{"compound": "La4PdAg3", "space_group": "No. 123", "system": "(110) facet, 5.3 Å thin film", "method": "r2SCAN+rVV10", "surface energy [J/m²]": 0.95}